Simulation summary

According to transition-state theory on r2SCAN+rVV10, the reaction N-H* + Cu(hfac)2 → N-Cu(hfac)* + Hhfac (Cu(hfac)2 = bis(hexafluoroacetylacetonato)copper) on amorphous Si$_3$N$_4$ surface with 4.3 NH$_2$ nm⁻² and 4.3 NH nm⁻² (2.33 nm² cell, gas at 10 Pa) (remark: this method missed its lab check on sticking probabilities; a lower, reacted state exists; an unconfirmed saddle; its edge-sharing tetrahedra may be unusually reactive; one patch of a glass that a learned potential made; the saddle may be that of another motion; the slab has a lower form; with estimated vibrations) has an E$_a$(from adsorbed state, 250 °C) in the Arrhenius rate law of 1.46 eV, a log10(ν / s⁻¹) of the reaction out of the adsorbed state at 250 °C of 12.8, a decadic logarithm of the rate coefficient in s⁻¹ for reaction out of the adsorbed state at 250 °C of -1.3, a log10 of the rate constant of the reverse reaction in s⁻¹ at 250 °C of 9.2 and a decadic logarithm of the reaction probability per incident molecule at 250 °C of -4.7. According to transition-state theory on rev-vdW-DF2//r2SCAN+rVV10, the reaction Si-H* + MoCl5 → Si-MoCl4* + HCl on Si(100)-(2×1) surface with one OH and one H per dimer and all OH groups aligned on one side of the row (1.18 nm² cell, gas at 10 Pa) (remark: this method missed its lab check on sticking probabilities; a lower path may exist; a lower, reacted state exists; includes a surface proton's move; with estimated vibrations) has a log10(r$_{net}$ / s⁻¹) per site at 150 °C, competing reactions neglected of -2.7, a log10(r$_{net}$ / s⁻¹) per site at 250 °C, competing reactions neglected of 0.1, a log10(r$_{net}$ / s⁻¹) per site at 350 °C, competing reactions neglected of 0.1 and a log10(r$_{net}$ / s⁻¹) per site at 450 °C, competing reactions neglected of 0.1. At the rev-vdW-DF2//r2SCAN+rVV10 level, the reaction [C3H5O]* + Hf(NMe2)4 → NMe2* + [C3H5O]Hf(NMe2)3* (Hf(NMe2)4 = tetrakis(dimethylamido)hafnium) at a full inhibitor layer of acetone (bound by acetone → C3H5O* + ½ H2; 4.7 per nm²), less one molecule per cell, on clean (110) facet of W (1.48 nm² cell) (remark: not checked against measurements) shows a ΔE, separated reactants → adsorbed products of 0.04 eV. At the transition-state theory on optB88-vdW//r2SCAN+rVV10 level, the reaction [C3H7Cl2Si]* + MoCl5 → Cl* + [C3H7Cl2Si]MoCl4* at a full inhibitor layer of trichloro(propyl)silane (bound by Si(nPr)Cl3 → SiC3H7Cl2* + Cl*; 1.7 per nm²) on bare TiN(100) (1.78 nm² cell, gas at 10 Pa) (remark: not checked against measurements; from a constrained structure, not a true saddle; in the adsorbed product the ligand only bridges to the surface; no saddle was found; the product can fall back, so it assumes a further step that takes 1 s; with estimated vibrations) shows a log10(r$_{net}$ / s⁻¹) per site at 250 °C, competing reactions neglected of -3.3, a log10(r$_{net}$ / s⁻¹) per site at 400 °C, competing reactions neglected of -2.5 and a log10(r$_{net}$ / s⁻¹) per site at 550 °C, competing reactions neglected of -2.1.